{"formula": "Os2 Si1", "sg": "P6_3/mmc, hexagonal", "xc": "r²SCAN", "mass density [g/cm³]": 16.74, "decomposition energy ΔEd (compound minus competing phases) [meV/atom]": 227, "atomization energy per atom [eV/atom]": 6.99, "N(EF) [per eV per atom]": 0.62}
{"formula": "La2 Ni1 S5 Zn1", "sg": "Pbcm, orthorhombic", "xc": "r2SCAN+rVV10", "magnetic moment [Bohr magnetons per atom]": 0.0}
{"formula": "vanadium(IV) selenide", "sg": "Pa-3, cubic", "xc": "r2SCAN+rVV10", "magnetic moment [Bohr magnetons per atom]": 1.0}
{"formula": "Sn5C", "sg": "R-3m", "xc": "r²SCAN", "formation energy per atom [eV/atom]": 0.3}
{"formula": "La3 Lu1 O6", "sg": "P-6m2, hexagonal", "xc": "r²SCAN", "volume per atom [A^3/atom]": 18}
{"formula": "Ag1 Cu1 O4 Rh1 Ti1", "sg": "C2/m, monoclinic", "xc": "r2SCAN+U", "volume per atom [A^3/atom]": 11}
{"formula": "CrRuP", "sg": "P-62m", "xc": "r²SCAN", "remark": "the magnetic order is undecided", "magnetic moment [Bohr magnetons per atom]": 0.3}
{"formula": "Sb2B3N3Te2S", "sg": "P321", "xc": "HSE", "calculated lowest direct bandgap [eV]": 1.09, "calculated Eg^SOC [eV]": 0.53}
{"formula": "Co1 Hf1 V2", "sg": "P4/nmm, tetragonal", "xc": "r²SCAN", "mass density [g/cm³]": 9.47, "decomposition energy ΔEd (compound minus competing phases) [meV/atom]": 149, "atomization energy per atom [eV/atom]": 5.16, "N(EF) [per eV per atom]": 0.89}
{"formula": "Au1 Bi1 W5", "sg": "P4mm, tetragonal", "xc": "r²SCAN", "volume per atom [A^3/atom]": 19}
{"formula": "Al1 Nb2 Sc1 Te6", "sg": "P-3m1, trigonal", "xc": "r2SCAN+rVV10", "volume per atom [A^3/atom]": 28}
{"formula": "Al2 Rh1 Se5", "sg": "R-3m, rhombohedral", "xc": "r2SCAN+rVV10", "mass density [g/cm³]": 4.98, "decomposition energy ΔEd (compound minus competing phases) [meV/atom]": 181, "atomization energy per atom [eV/atom]": 3.99, "N(EF) [per eV per atom]": 0.51}
{"formula": "lanthanum dialuminide", "sg": "I4_1/amd, tetragonal", "measured": "LaAl2 (Fd-3m): density = 4.74 g/cm³ (X-ray density)", "xc": "r²SCAN", "mass density [g/cm³]": 4.15, "decomposition energy ΔEd (compound minus competing phases) [meV/atom]": 31, "atomization energy per atom [eV/atom]": 4.22, "N(EF) [per eV per atom]": 0.62}
{"formula": "AlRuO4", "sg": "P-421m", "xc": "r²SCAN", "bulk modulus B0 [GPa]": 237}
{"formula": "Mo1 N5 Ta2", "sg": "P-1, triclinic", "xc": "r²SCAN", "formation energy per atom [eV/atom]": -0.8}
{"formula": "Mo4 O14 Tc1", "sg": "R-3m, rhombohedral", "xc": "r2SCAN+U", "magnetic moment [Bohr magnetons per atom]": 0.0}